First-principles data

We ran r2SCAN with a full core hole on an O atom (of a hydroxyl; neighbours Zn at 1.94 Å (which has 4 O), In at 2.11 Å (5 O); H at 0.990 Å; 0.99 Å from the defect) at interstitial H (charge +1; as a hydroxyl; nearest metals Zn at 2.5 Å, In at 2.6 Å, Ga at 2.9 Å, Zn at 2.9 Å and Zn at 3.1 Å) in amorphous InGaZnO4 (cooled at 3 K/ps) (1 eV broadening, energy scale calibrated to ZnO's measured peak) (remark: such values missed their lab check; a learned potential made the glass; includes a lasting rearrangement of the glass) and found that its X-ray absorption onset E_onset at the O K edge (0.25 Mb criterion) is 532.85 eV, its center of gravity of the O K-edge absorption from 528 to 548 eV is 539.61 eV, its O K-edge XAS peak position (1st of 2 peaks) is 538.8 eV and its O K-edge NEXAFS peak energy (2nd peak out of 2) is 541.0 eV.